Formula, Symmetry, Case, Theory, Result
MgSiO3 post-perovskite, -, "silicon-site boron, 1/12 substitution", r2SCAN meta-GGA, unit cell dimension a 2.684 Å; b-axis lattice constant 9.141 Å; c 6.702 Å; mean distance between the dopant and its 6 nearest neighbours 1.961 Å; relative change in volume per atom 1.201 %
In4Ga4SSe7, "Cm, No. 8", -, r2SCAN+D3(BJ), unit cell dimension a 6.686 Å; b-axis lattice constant 3.860 Å; c 32.97 Å
CdAlSbSe, "R3m, No. 160", "antimony-site bismuth, 1/16 substitution", r2SCAN meta-GGA, unit cell dimension a 4.355 Å; c 21.26 Å; mean distance between the dopant and its 4 nearest neighbours 2.742 Å; relative change in volume per atom 0.300 %
Mg3V2O8, Cmce, "Se substituting for O (site 1 of 3), 1 in 16", r2SCAN meta-GGA, unit cell dimension a 6.153 Å; b-axis lattice constant 11.72 Å; c 8.630 Å; average nearest-neighbor distance at the doped site 2.220 Å; relative change in volume per atom 8.827 %
Co2HfSi2, "I4/mmm, No. 139", "cobalt-site manganese, 1/10 substitution", r2SCAN meta-GGA, unit cell dimension a 3.727 Å; c 9.474 Å; mean distance between the dopant and its 4 nearest neighbours 2.218 Å; relative change in volume per atom 0.708 %
V5Se2S2, "C2/m, No. 12", -, r2SCAN meta-GGA, unit cell dimension a 12.71 Å; b-axis lattice constant 3.245 Å; c 8.879 Å; density 5.913 g/cm³; average nearest-neighbour interatomic distance 2.381 Å; conventional unit cell angle β 133.0 deg
Ir7Zn, "Fm-3m, No. 225", -, r2SCAN meta-GGA, unit cell dimension a 7.672 Å
SnW2MoS8, "Pmm2, No. 25", "sulfur-site arsenic (next to 1 Mo and 2 W), 1/16 substitution", r2SCAN+D3(BJ), unit cell dimension a 3.276 Å; b-axis lattice constant 12.05 Å; c 5.847 Å; mean distance between the dopant and its 3 nearest neighbours 2.553 Å; relative change in volume per atom -0.138 %
AlN, "F-43m, No. 216", "aluminum-site sodium, 1/27 substitution", r2SCAN meta-GGA, unit cell dimension a 4.393 Å; mean distance between the dopant and its 4 nearest neighbours 2.174 Å; relative change in volume per atom 1.620 %
HfZrInAl, "P4mm, No. 99", "aluminum-site germanium, 1/8 substitution", r2SCAN meta-GGA, unit cell dimension a 3.058 Å; c 8.646 Å; mean distance between the dopant and its 12 nearest neighbours 2.989 Å; relative change in volume per atom -0.254 %
BaAgTeF, "P4/nmm, No. 129", "silver-site cadmium, 12.5% Cd doping", r2SCAN meta-GGA, unit cell dimension a 4.558 Å; c 9.812 Å; mean distance between the dopant and its 8 nearest neighbours 3.132 Å; relative change in volume per atom 1.596 %
PtAu4, "I4/m, No. 87", -, r2SCAN meta-GGA, unit cell dimension a 6.440 Å; c 4.103 Å
half-Heusler HfIrSb, "F-43m, No. 216", "hafnium-site yttrium, 1/16 substitution", r2SCAN meta-GGA, unit cell dimension a 6.316 Å; mean distance between the dopant and its 4 nearest neighbours 2.851 Å; relative change in volume per atom 0.769 %
TiTa2VC3, "R3m, No. 160", "carbon-site silicon (next to 3 Ta and 3 V), 1/12 substitution", r2SCAN meta-GGA, unit cell dimension a 3.128 Å; c 29.61 Å; mean distance between the dopant and its 6 nearest neighbours 2.437 Å; relative change in volume per atom 3.528 %
ZrSi2, "C2/c, No. 15", "silicon-site gallium (next to 2 Si and 6 Zr), 1/20 substitution", r2SCAN meta-GGA, unit cell dimension a 3.697 Å; b-axis lattice constant 14.88 Å; c 3.671 Å; mean distance between the dopant and its 8 nearest neighbours 2.746 Å; relative change in volume per atom 0.449 %
NbMo2CrC2, "P3m1, No. 156", "niobium-site tantalum, 1/4 substitution", r2SCAN meta-GGA, unit cell dimension a 3.028 Å; c 9.215 Å; mean distance between the dopant and its 3 nearest neighbours 2.149 Å; relative change in volume per atom -0.100 %